First-principles data

| formula | symmetry | functional | remark | enthalpy of formation [eV/atom] |
|---|---|---|---|---|
| monoclinic CaLa2Ru | C2/m | r²SCAN+SOC | doubtful: it includes the strain energy of another functional's geometry | -0.21 |
| tetragonal Ag2Cu5 | I4/mmm | HSE06 | doubtful: it includes the strain energy of another functional's geometry | 0.05 |
| monoclinic ordered In0.5Ga0.125Al0.375Sb | Cm | TM | doubtful: it includes the strain energy of another functional's geometry | -0.03 |
| monoclinic Hf3S4Te2 | C2/m | PET-MAD-S 1.6 (machine-learned potential) | doubtful: it includes the strain energy of another functional's geometry | -1.54 |
| tetragonal YZrCo2 | P4/mmm | r²SCAN-L | doubtful: it includes the strain energy of another functional's geometry | -0.28 |
| HfZr2Ni4Ge2Si2 | Immm | HSE06 | - | -0.87 |
| Cu5In | P-62m | r2SCAN | - | 0.01 |
| orthorhombic Sc2S2Se | Immm | MACE-MPA-0 (machine-learned potential) | - | -1.84 |
| Ti2Nb4Ni9 | Cm | PET-OMat-S (machine-learned potential) | - | -0.19 |
| Sc6In2N | Fm-3m | r²SCAN-L | doubtful: it includes the strain energy of another functional's geometry | -0.77 |
| monoclinic KRb2Ag3O6 | P2/m | vdW-DF-C09 | - | -0.85 |
| Ga2Al2BAs5 | R3m | r²SCAN+rVV10 | - | -0.31 |
| monoclinic RbInP | C2/m | MACE-MPA-0 (machine-learned potential) | - | -0.36 |
| MnFe2B | I-4 | r2SCAN | - | -0.10 |
| orthorhombic CuCd2GaSe4 | Pmn2_1 | r2SCAN | - | -0.65 |
| rhombohedral Ta4MoS10 | R3m | r²SCAN+D3(BJ) | - | -1.23 |
| monoclinic YWN3 | C2/m | MS-PBEl | doubtful: it includes the strain energy of another functional's geometry | -0.84 |
| rhombohedral KTlCl2 | R3m | SevenNet-l3i5 (machine-learned potential) | - | -1.52 |
| cubic Rb3CrH6 | Fm-3m | HSE06 | - | -0.24 |
| rhombohedral KNaLiAu3P2 | R3m | PBEsol | - | -0.41 |
| CaLa2RhS4O2 | P-1 | TM | doubtful: it includes the strain energy of another functional's geometry | -2.01 |
| tetragonal Ag2ZnSnS4 | I-42m | HSE06 | - | -0.47 |
| monoclinic HgTl2PbBr4 | C2/m | MS2 | doubtful: it includes the strain energy of another functional's geometry | -0.76 |
| orthorhombic CoNi | Pnma | HSE06 | doubtful: it includes the strain energy of another functional's geometry | -0.05 |